second intermediate along the reaction coordinate for Ge–Si cleavage by OH⁻ in water (SiGe modeled as a Ge(SiH₃)₂F-SiH₃ cluster), 3 further explicit waters, etchant at 1 mol/L, associative path; at this point: with the bond broken and a new group on the center by B3LYP-D4/C-PCM → Ge-Si distance (bond to the leaving group) 3.478 Å, Ge-O distance (new bond) 1.819 Å, angle between the new bond and the bond to the leaving group 103 degrees
Cl at the asymmetric 31° grain boundary (-5 -3 4)/(-3 2 1) in θ-CuAl2, lowest arrangement found, 3.63 solute atoms per nm² by DFT (r2SCAN) (remark: the solute changed the boundary's structure) → shortest Cl-Al distance 2.22 Å, mean Voronoi volume of the Cl solute atoms 22.5 Å³
gas-phase dissociative ionization e⁻ + SiMe2(SiMe3) → SiMe2⁺ + SiMe3 + 2 e⁻ by CCSD(T)//ωB97X-D3(BJ) (remark: not checked against measurements) → thermochemical threshold energy at 0 K 10.20 eV
HfBi₂ (Pnnm, #58), r2SCAN-relaxed structure, c < a < b by DFT (r2SCAN) (remark: without dispersion, so weakly bound layers or chains may lie too far apart) → mean Fermi velocity 3.98 ×10⁵ m/s
parallel bilayer of SnS2 on GaSe midway between AbbA BcA and AbbA CaB stacking, sites labeled bottom to top, uppercase for anions and lowercase for cations, strained to the same lattice parameter by HSE06-D3(BJ) on r2SCAN+rVV10 geometries (remark: not checked against measurements) → electrostatic potential step (vacuum above minus below) -26.3 mV
ZnO adsorbed on Mo(110) by rev-vdW-DF2 (remark: some starts fell apart, so it may be short-lived) → shortest bond from adsorbate Zn to surface Mo 2.54 Å, shortest bond from adsorbate O to surface Mo 1.80 Å, Zn-O bond length within the adsorbate 2.04 Å
amorphous In-Ga-Zn-O (In:Ga:Zn = 2:1:1), O atom (bonded to 3 In; 3.44 Å from the defect) at an O vacancy (charge 0; the missing O was bonded to 1 In, 1 Ga and 1 Zn; nearest metals Ga at 1.5 Å, In at 1.9 Å, Zn at 2.5 Å, Ga at 3.4 Å and Zn at 3.5 Å) by HSE06 on r2SCAN geometries (remark: such values missed their lab check; a learned potential made the glass) → quadrupole coupling C_Q of ¹⁷O 4.36 MHz
clean C54-TiSi₂(001), C atom (bonded to 3 H and N; one of 3 alike) of intact adsorbed NMe3, adsorbed at an areal density of 0.64/nm² by r2SCAN ΔSCF on r2SCAN+rVV10 geometries (remark: not checked against measurements; the thin slab distorts; the surface is metastable, as it has a lower form) → core-level C 1s binding-energy shift (relative to C bonded to 3 H and N in gaseous NMe3, after adding the adsorbate-free surface's work function) -1.19 eV, initial-state part of the C 1s shift (relative to C bonded to 3 H and N in gaseous NMe3, after adding the adsorbate-free surface's work function) 0.96 eV, final-state (screening) part of the C 1s shift (relative to C bonded to 3 H and N in gaseous NMe3, after adding the adsorbate-free surface's work function) -2.15 eV
amorphous In-Ga-Zn oxide (In:Ga:Zn = 4:2:3), O atom (bonded to 3 In and 1 Ga; 2.94 Å from the defect) at an O vacancy holding two H (charge +2; as one H on metal and a hydroxyl; the missing O was bonded to 3 In; nearest metals In at 2.0 Å, In at 2.2 Å, In at 2.2 Å, Ga at 3.0 Å and Zn at 3.1 Å) by HSE06 on r2SCAN geometries (remark: such values missed their lab check; a learned potential made the glass) → quadrupole coupling C_Q of ¹⁷O 2.55 MHz
amorphous HfO2 between TiN(001) electrodes, model's only O atom bonded to four Hf and one Ti in the amorphous HfO2 in a stack by PBEsol on r2SCAN geometries (remark: atoms' shifts narrowly missed their lab check; one small model of the interface; the stack has a lower, rebuilt form; the shift's zero is unsure by a few tenths of an eV) → initial-state O 1s binding-energy shift (relative to the mean line 3 to 5.5 Å from the metal in the amorphous HfO2) 0.25 eV
gaseous MePO3H2, name: methylphosphonic acid by r2SCAN-D4//ωB97X-D3(BJ) (remark: not checked against measurements) → adiabatic ionization energy 9.94 eV
amorphous SiO2 with one OH group to six Si (modelled as Si36O75H6), reaction Si-O + HF → Si-F + H-O of one molecule with one Si-O bond, at one 1.62 Å bond picked for a low product, with the attacked Si bonded to 4 O, and the leaving O to 2 Si at an angle of 138° to the bond, with the molecule beside it, before it reacts by r2SCAN+rVV10 (remark: the glass is a bond-switching model) → distance from the attacked Si to the leaving O 1.62 Å, distance from the attacked Si to the molecule's F 3.63 Å, distance from the molecule's F to the transferred H 0.95 Å, distance from the leaving O to the transferred H 3.77 Å
(110) surface of tungsten carrying 3.5 I per nm² on the terrace, etch step *WI3 + *I → WI4(g) (the W is an adatom, and takes I from the terrace), 1.13 nm² surface cell by RPBE//r2SCAN+rVV10 (remark: not checked against measurements; other bonds change too) → reaction energy (to the adsorbed products, before desorption) 0.21 eV
amorphous In-Ga oxide (In:Ga = 3:1), O atom (bonded to 3 In and 1 Ga; 2.77 Å from the defect) at an O vacancy (charge 0; the missing O was bonded to 4 In; nearest metals In at 1.8 Å, In at 2.2 Å, In at 2.3 Å, In at 2.4 Å and Ga at 3.6 Å) by LAK on r2SCAN geometries (remark: such values missed their lab check; a learned potential made the glass) → quadrupole coupling C_Q of ¹⁷O -2.91 MHz
one added water molecule (whole or as two hydroxyls) in amorphous In-Zn oxide (In:Zn = 5:1), at a site beside a void where it rests at charge 0 as two hydroxyls, with O bonded to Zn at 2.00 Å, In at 2.27 Å, In at 2.28 Å, and O bonded to Zn at 2.10 Å, In at 2.20 Å, In at 2.22 Å by DD-PBE0 (remark: a learned potential made the glass; not checked against measurements, and a related check on crystals missed; one site in one model) → energy as two hydroxyls less that as the whole molecule -0.88 eV
CH₃C(CH₃)NCCH adsorbed on CoSi(100) exposing both Co and Si atoms by RPBE//rev-vdW-DF2 (remark: the same calculation in rev-vdW-DF2 missed its lab check on binding energies) → harmonic free energy of adsorption at 10 Pa (200 °C) 0.18 eV, harmonic free energy of adsorption at 10 Pa (300 °C) 0.49 eV, harmonic free energy of adsorption at 10 Pa (400 °C) 0.81 eV
ordered In₀.₁₂₅Al₀.₈₇₅N (Cm, #8), interstitial Mo atom, chemically ordered alloy by hybrid DFT (HSE06) (remark: a lower state may be missing; a further charge may be stable; this method missed its lab check) → highest stable charge 4 e, lowest stable charge 0.00 e
a-InGaZnO₄ model prepared by cooling at 3 K/ps, O atom (neighbours Ga at 1.84 Å (which has 4 O), Zn at 1.94 Å (4 O), In at 2.14 Å (6 O); 3.08 Å from the defect) at an O vacancy (charge +2; the missing O was bonded to 1 Ga and 2 Zn; nearest metals Ga at 2.0 Å, Zn at 2.1 Å, Zn at 2.7 Å, Ga at 3.1 Å and Ga at 3.1 Å) by LAK ΔSCF on r2SCAN geometries (remark: not checked against measurements; a learned potential made the glass; the structure isn't a minimum in HSE06; includes a lasting rearrangement of the glass; without the cell's charged background, about 0.2 eV higher per unit of positive charge) → core-level O 1s binding-energy shift (relative to its element's mean in the defect-free film) -0.25 eV
the gas-phase ion-pair formation e⁻ + CCl2BrI → CCl2Br⁺ + I⁻ + e⁻ by PBE0-D3(BJ)//ωB97X-D3(BJ) (remark: not checked against measurements) → thermochemical threshold energy at 0 K 6.54 eV
the reaction Ti(CH3CH(CH3)O)4(g) + Al(CH3CH(CH2)CH3)3(g) → TiAl(s) + 47/16 CH3C(CH2)CH3(g) + 15/4 CH3CH(CH3)OH(g) + 1/4 CH3CHCH2(g) + 1/4 CO(g) by ωB97M(2) with measured sublimation enthalpies and rev-vdW-DF2's formation energy of the solid (remark: the same calculation in ωB97M-V missed its lab check) → reaction enthalpy at 298 K 5.74 eV
amorphous In-Ga-Zn-O (In:Ga:Zn = 3:1:2), O atom (bonded to 1 In, 1 Ga and 2 Zn at 1.89 to 2.34 Å), defect-free, melt-quenched sample 7 by LAK on r2SCAN geometries (remark: such values missed their lab check; a learned potential made the glass; the sign means little, as η is near 1) → quadrupole coupling C_Q of ¹⁷O 2.03 MHz
self-trapped holes (a peroxide at charge +2) in amorphous Ga-Zn oxide (Ga:Zn = 5:1), on atoms within a few Å of an O site at the top of the valence band, originally bonded to Ga at 1.90 Å, Ga at 1.90 Å, Zn at 2.07 Å, Ga at 2.29 Å by DD-PBE0 (remark: a learned potential made the glass; not checked against measurements, and a related check on crystals missed; one site in one model) → transition level below conduction band (+2/0) 2.99 eV, transition level above valence band (+2/0) 1.82 eV
W_4 on fully CH₃-terminated Si(111) (one CH₃ on each top Si atom), unreacted with the surface by rev-vdW-DF2 (remark: the same calculation in r2SCAN+rVV10 missed its lab check; rests on an intact structure that is metastable against reacting with the surface) → energy of the heaped or upright form less the flat-lying form -0.34 eV
Σ5 (310)[001] symmetric tilt CSL boundary in L1₂ Al₃Sc with Al substituted by W, one Al atom replaced by solute per 1.06 nm² of GB, 1.2 Å from the boundary plane by DFT (r2SCAN) (remark: not checked against measurements) → segregation energy from a substitutional site in bulk Al3Sc (negative if bound) -0.67 eV